DFT results

Calculations on the reaction Ru(chd)(CO)2* → Ru(chd)(CO)* + CO* on Ru/Si-terminated CsCl-type RuSi(110) (chd: 1,3-cyclohexadiene) with rev-vdW-DF2 (remark: this method missed its lab check) yield a transition-state energy relative to the adsorbed reactant of 0.14 eV.
With optB88-vdW//rev-vdW-DF2, we obtain for the reaction tmeda* → CH3N(CH3)CH2CHN(CH3)CH3* + H* on Co(0001) (tmeda: tetramethylethylenediamine) (remark: the same calculation in rev-vdW-DF2 missed its lab check) a transition-state energy relative to the adsorbed reactant of 0.72 eV and an E<sub>TS</sub> − E(gas-phase reactant) of -0.86 eV.
Calculations on the decomposition of *Al(CH<sub>3</sub>)<sub>2</sub>Cl to *Al(CH<sub>3</sub>)Cl and *CH<sub>3</sub> over Al-terminated θ-CuAl<sub>2</sub>(001) already covered by 21.9 Cu adatoms per nm² (1.46 nm² of surface per periodic cell) with r2SCAN+rVV10//rev-vdW-DF2 (remark: the same calculation in rev-vdW-DF2 missed its lab check on clean surfaces' barriers; the surface itself rearranges; the layer rearranges into a lower form than its reference; an adsorbed state may be short-lived; it may split as it lands; the layer has a lower arrangement that the search missed; the barrier may be too high, as the path starts above the reactants' lowest state; counts from the reactant's rearranged layer; the top may be too high, as its layer is in a higher form than the reactant's; the layer is metastable) yield a transition-state energy relative to the adsorbed reactant of 0.57 eV.
With RPBE//rev-vdW-DF2, we obtain for CH<sub>3</sub>C(CH<sub>2</sub>)OH(ads) → CH<sub>3</sub>C(CH)OH(ads) + H(ads) on the Mo(110) surface a transition-state energy relative to the adsorbed reactant of 0.46 eV and an E<sub>TS</sub> − E(gas-phase reactant) of -0.24 eV.
With optB88-vdW//rev-vdW-DF2, we obtain for CH<sub>3</sub>O(ads) → HCHO(ads) + H(ads) on the Ru(0001) surface (remark: the same calculation in rev-vdW-DF2 missed its lab check) a transition-state energy relative to the adsorbed reactant of 0.79 eV.
Calculations on HN(CH<sub>3</sub>)<sub>2</sub>(ads) → N(CH<sub>3</sub>)<sub>2</sub>(ads) + H(ads) on the Cu(111) surface with rev-vdW-DF2 (remark: this method missed its lab check) yield a transition-state energy relative to the adsorbed reactant of 1.60 eV and an E<sub>TS</sub> − E(gas-phase reactant) of 0.72 eV.
With optB88-vdW//rev-vdW-DF2, we obtain for the reaction AlClI* → AlCl* + I* on Al/Ni-terminated NiAl(110) (remark: the same calculation in rev-vdW-DF2 missed its lab check) a transition-state energy relative to the adsorbed reactant of 0.35 eV.
Calculations on MoO<sub>2</sub>* → MoO* + O* on the Mo/N-terminated β-Mo<sub>2</sub>N(001) surface with optB88-vdW//rev-vdW-DF2 (remark: the same calculation in rev-vdW-DF2 missed its lab check) yield a transition-state energy relative to the adsorbed reactant of 1.82 eV.
With rev-vdW-DF2, we obtain for the reaction NiCp(NO)* → Ni(Cp)* + NO* on Ni/Si-terminated NiSi(111) (remark: this method missed its lab check) a transition-state energy relative to the adsorbed reactant of 0.27 eV and an E<sub>TS</sub> − E(gas-phase reactant) of -2.50 eV.
Calculations on the reaction CH3CH(CH3)NCHCHNC(CH)CH3* → CH3CH(CH3)NCCHNC(CH)CH3* + H* on Al/Co-terminated CoAl(110) with r2SCAN+rVV10//rev-vdW-DF2 (remark: the same calculation in rev-vdW-DF2 missed its lab check; the program warned about an electronic state; the slab's lower magnetic state isn't used) yield a transition-state energy relative to the adsorbed reactant of 0.73 eV.
Calculations on cleavage of iodine from surface-bound SiH<sub>2</sub>I<sub>2</sub>, with SiH<sub>2</sub>I and I both staying adsorbed, on tetragonal MoSi<sub>2</sub>(112) terminated by silicon with RPBE//rev-vdW-DF2 (remark: the reactant is unbound in this method, so this means little) yield a transition-state energy relative to the adsorbed reactant of 0.19 eV.
Calculations on the elementary step cyclo[CH<sub>2</sub>CH<sub>2</sub>CH<sub>2</sub>CH<sub>2</sub>CH]* ⟶ cyclo[CH<sub>2</sub>CH<sub>2</sub>CH<sub>2</sub>CHCH]* + H* on the Ni-terminated (100) facet of δ-Ni<sub>2</sub>Si in the cell setting b < a < c with RPBE//rev-vdW-DF2 yield a transition-state energy relative to the adsorbed reactant of 0.09 eV.
With RPBE//rev-vdW-DF2, we obtain for the reaction cyclo[C(CH2)CHCHCHCH]* → cyclo[C(CH)CHCHCHCH]* + H* on Ir(211) a transition-state energy relative to the adsorbed reactant of 0.91 eV and an E<sub>TS</sub> − E(gas-phase reactant) of -1.56 eV.
Calculations on CNH(ads) → CN(ads) + H(ads) on Si-terminated Mo<sub>3</sub>Si(110) with rev-vdW-DF2 (remark: this method missed its lab check) yield a transition-state energy relative to the adsorbed reactant of 0.90 eV.
Calculations on the surface reaction Al(N(CH<sub>3</sub>)<sub>2</sub>)(C<sub>2</sub>H<sub>5</sub>)(ads) → Al(C<sub>2</sub>H<sub>5</sub>)(ads) + N(CH<sub>3</sub>)<sub>2</sub>(ads) on the Al termination of Al<sub>3</sub>Ta(110) with optB88-vdW//rev-vdW-DF2 (remark: the same calculation in rev-vdW-DF2 missed its lab check) yield a transition-state energy relative to the adsorbed reactant of 0.95 eV.
With optB88-vdW//rev-vdW-DF2, we obtain for the reaction Al(CH3CH(CH2)CH3)(CH2CHCH2)* → Al(CH3CH(CH2)CH3)* + CH2CHCH2* on Al/Ir-terminated IrAl(110) (remark: the same calculation in rev-vdW-DF2 missed its lab check) a transition-state energy relative to the adsorbed reactant of 0.29 eV.
Calculations on the surface reaction Ta((CH<sub>3</sub>)<sub>3</sub>CN)(NH)(ads) → Ta(NH)(ads) + (CH<sub>3</sub>)<sub>3</sub>CN(ads) on N-terminated ε-TaN(10-11) with optB88-vdW//rev-vdW-DF2 (remark: the same calculation in rev-vdW-DF2 missed its lab check; the saddle has no imaginary mode on a rigid slab) yield a transition-state energy relative to the adsorbed reactant of 1.35 eV.
Calculations on the reaction cyclo[CH(SiH2)CHCHCHCH]* → cyclo[CH(SiH)CHCHCHCH]* + H* on Si-terminated IrSi(011) (axes b < a < c) with rev-vdW-DF2 (remark: this method missed its lab check) yield a transition-state energy relative to the adsorbed reactant of 0.22 eV.
Calculations on the bond-breaking step that turns adsorbed CH<sub>2</sub>NH into adsorbed CH<sub>2</sub>N plus hydrogen adatom on Hf/N-terminated HfN(100) with r2SCAN+rVV10//rev-vdW-DF2 (remark: the same calculation in rev-vdW-DF2 missed its lab check; the program warned about an electronic state) yield a transition-state energy relative to the adsorbed reactant of 1.63 eV and an E<sub>TS</sub> − E(gas-phase reactant) of -0.82 eV.
Calculations on CH<sub>2</sub>C* decomposition to CHC* + H* on the Si termination of C49-TiSi<sub>2</sub>(021) in the a < c < b cell setting with rev-vdW-DF2 (remark: this method missed its lab check) yield a transition-state energy relative to the adsorbed reactant of 0.73 eV.
Calculations on the reaction star-C4* → CCC* + C* on Si-terminated tetragonal WSi2(112) (star-C4: three bare carbon atoms around a fourth) with r2SCAN+rVV10//rev-vdW-DF2 (remark: the same calculation in rev-vdW-DF2 missed its lab check; the surface itself rearranges) yield a transition-state energy relative to the adsorbed reactant of 0.63 eV.
Calculations on CH<sub>3</sub>CHCHC(ads) → CH<sub>2</sub>CHCHC(ads) + H(ads) on the Rh(111) surface with optB88-vdW//rev-vdW-DF2 (remark: the same calculation in rev-vdW-DF2 missed its lab check) yield a transition-state energy relative to the adsorbed reactant of 0.47 eV.
Calculations on the ring-to-chain isomerization of adsorbed C6 on Si-terminated TaSi<sub>2</sub>(10-12) (chain-C6: a chain of bare carbon atoms, ring-C6: a ring of bare carbon atoms) with rev-vdW-DF2 (remark: this method missed its lab check; the surface itself rearranges) yield a transition-state energy relative to the adsorbed reactant of 0.63 eV.
Calculations on the reaction cyclo[CH2CHCHCHCHCH]* → C6H6* + H* on Al-terminated γ-TiAl(110) with r2SCAN+rVV10//rev-vdW-DF2 (remark: the same calculation in rev-vdW-DF2 missed its lab check; the slab's lower magnetic state isn't used) yield a transition-state energy relative to the adsorbed reactant of 0.75 eV.